First-principles data

According to PET-OMat-S (machine-learned potential), Hf₄PbC₂As (P6̄m2) has a lowest ω_opt(Γ) (< 0 if imaginary) of 54.28 cm⁻¹.